Calculated properties

PBEsol gives a Cl$_{\mathrm{O}}$ center in Nb$_2$O$_2$F$_3$ in C2/c, monoclinic (1 in 8) a substitution energy of 3.6 eV.

r²SCAN+SOC gives a Zn$_{\mathrm{Hg}}$ center (site 1 of 3) in Cd$_5$Hg$_3$Se$_4$Te$_4$ in Pm, monoclinic (1 in 6) (remark: doubtful: it includes the strain energy of another functional's geometry) a substitution energy of -0.8 eV.

PBEsol gives Li substituting for Ti in tetragonal SrTiO3 in I4/mcm (1 in 8) (remark: doubtful) a substitution energy of 9.8 eV.

SevenNet-0 (machine-learned potential) predicts that a Cu$_{\mathrm{Te}}$ center (site 3 of 3) in α-arsenic tritelluride in C2/m, monoclinic (1 in 18) (remark: doubtful: it includes the strain energy of another functional's geometry) has a substitution energy of 1.1 eV.

PET-OMat-S (machine-learned potential) predicts that a Zn$_{\mathrm{In}}$ center in Ca$_5$In$_2$ in C2/c, monoclinic (1 in 8) has a substitution energy of 0.9 eV.

SevenNet-l3i5 (machine-learned potential) predicts that an As$_{\mathrm{N}}$ center in fluorite-type uranium dinitride (1 in 32) has a substitution energy of 3.7 eV.

r²SCAN+SOC gives an Ag$_{\mathrm{Pd}}$ center in Sc$_4$RhPd$_2$Ga in R-3m, rhombohedral (1 in 8) a substitution energy of 1.2 eV.

PET-MAD-S 1.6 (machine-learned potential) gives a Si$_{\mathrm{Sb}}$ center (next to 6 Te) in Sb$_4$S$_3$SeTe$_2$ in Cm, monoclinic (1 in 12) (remark: doubtful: it includes the strain energy of another functional's geometry) a substitution energy of 0.6 eV.

SevenNet-0 (machine-learned potential) gives a Ta$_{\mathrm{W}}$ center in WMo$_5$Co$_7$ in R3m, rhombohedral (1 in 4) a substitution energy of -0.4 eV.

r²SCAN+D3(BJ)-ATM predicts that a Te$_{\mathrm{I}}$ center in H$_6$AlO$_4$I in C2/c, monoclinic (1 in 4) (remark: doubtful: it includes the strain energy of another functional's geometry) has a substitution energy of 2.6 eV.

SevenNet-l3i5 (machine-learned potential) gives Lu substituting for Hf in HfSi2C3 in Imm2 (1 in 9) a substitution energy of 0.5 eV.

LDA gives a Hg$_{\mathrm{Na}}$ center in NaTlO$_2$ in P6$_3$/mmc, hexagonal (1 in 8) (remark: doubtful: it includes the strain energy of another functional's geometry) a substitution energy of 2.6 eV.

PBEsol gives a Ga$_{\mathrm{Ge}}$ center in α-cristobalite germania in P4$_1$2$_1$2, tetragonal (1 in 8) a substitution energy of 2.2 eV.

AM05 gives a S$_{\mathrm{O}}$ center (site 4 of 4) in SnAl$_4$O$_7$ in Pmn2$_1$, orthorhombic (1 in 28) (remark: doubtful: it includes the strain energy of another functional's geometry) a substitution energy of 3.9 eV.

HSE06 gives a Mg$_{\mathrm{Sc}}$ center in LaLuSc$_2$O$_6$ in Imm2, orthorhombic (1 in 6) a substitution energy of 5.5 eV.

SevenNet-0 (machine-learned potential) predicts that a Sr$_{\mathrm{La}}$ center in CsRbLa$_2$O$_4$ in P-6m2, hexagonal (1 in 8) has a substitution energy of 3.1 eV.

r2SCAN gives a Mg$_{\mathrm{Zn}}$ center in ScPt$_6$Zn in P4/mmm, tetragonal (1 in 4) a substitution energy of -1.0 eV.

PBEsol predicts that a Zn$_{\mathrm{Ag}}$ center in AgCu$_6$ in I4/mmm, tetragonal (1 in 5) has a substitution energy of -0.6 eV.

PET-OMat-S (machine-learned potential) predicts that a Ti$_{\mathrm{Sc}}$ center (site 1 of 3) in Sc$_5$ZrRh$_4$ in P4/mmm, tetragonal (1 in 20) has a substitution energy of 0.6 eV.

BEEF-vdW gives Cl replacing O (site 1 of 2) in manganese iron molybdenum oxide (Mn2FeMoO6) in R3, no. 146 (1 in 24) (remark: doubtful: it includes the strain energy of another functional's geometry) a substitution energy of 2.5 eV.

mBEEF gives B substituting for Al (site 2 of 4) in In3GaAl4P8 in P3m1 (1 in 12) (remark: doubtful: it includes the strain energy of another functional's geometry) a substitution energy of 2.5 eV.

SevenNet-l3i5 (machine-learned potential) gives a B$_{\mathrm{C}}$ center (site 1 of 3) in Y$_4$C$_5$ in Pbam, orthorhombic (1 in 20) a substitution energy of 0.8 eV.

r²SCAN+D3(BJ) gives B substituting for Ga in beta-GaSe in P63/mmc (1 in 16) a substitution energy of 1.8 eV.

PET-MAD-S 1.6 (machine-learned potential) gives an Al$_{\mathrm{Ga}}$ center in MgAu$_2$Ga in P6$_3$/mmc, hexagonal (1 in 8) a substitution energy of -0.4 eV.